DFT results

## monoclinic BiSbTe3 (space group #10), Pd_Bi defect, an ordered alloy
hybrid DFT (HSE06) results
nearest-neighbour Pd–Te distance, charge state 0: 2.69 Å
off-center distance of the Pd dopant, charge state 0: 0.28 Å
nearest-neighbour Pd–Te distance, charge state -1: 2.67 Å
off-center distance of the Pd dopant, charge state -1: 0.24 Å
nearest-neighbour Pd–Te distance, charge state -3: 2.61 Å
off-center distance of the Pd dopant, charge state -3: 1.70 Å